crystal & theory & ρ [g cm⁻³] & decomposition energy (negative if stable) [meV/atom] & experiment \\
\hline
manganese titanate-II & r2SCAN+U+rVV10 & 4.69 & 34 & density 4.68 g/cm³ (LiNbO3 structure (MnTiO3-II)) \\